First-principles data

[LDA] PoCl2 in P4/mmm, relaxed from Pmmm: mean density of states in a window of roughly ±0.2 eV centred on E_F = 0.529 states/eV per atom, mean magnitude of the group velocity on the Fermi surface = 7.773 10⁵ m/s, isotropic shear modulus μ (Hill approximation) = 9.45 GPa, Young's modulus E in the Hill approximation = 26.74 GPa, elastic tensor component C11 = 99.51 GPa, elastic tensor component C12 = 15.75 GPa